Simulation summary

compound, space group, system, functional, remark, result
alpha-quartz SiO2, P3_221, "oxygen divacancy (VO–VO), charge +1, spin 1/2, about C1 symmetry, nucleus: O with 2 Si at 1.61 to 1.64 Å, 1.64 Å from the atom with the most spin, the lower in isotropic coupling's size of 2 such", r2SCAN on HSE06 geometries, this charge is never the stable one; in a test radical the isotropic part was over 25% off the all-electron value, isotropic ¹⁷O hyperfine coupling a -25.5 MHz; axial ¹⁷O hyperfine coupling b (A∥ = a + 2b) -11.1 MHz
monoclinic HfO2, P21/c, "Mo on Hf's site, charge +1, spin 1/2, about C1 symmetry, nucleus: O with 1 Mo at 2.05 Å and 3 Hf at 2.18 to 2.29 Å, 2.05 Å from the atom with the most spin", PBEsol on HSE06 geometries, -, isotropic ¹⁷O hyperfine coupling a 1.06 MHz; axial ¹⁷O hyperfine coupling b (A∥ = a + 2b) -3.50 MHz; quadrupole coupling eQVzz/h of ¹⁷O -2.44 MHz; net spin on the atom (in its Voronoi cell) 0.022 electrons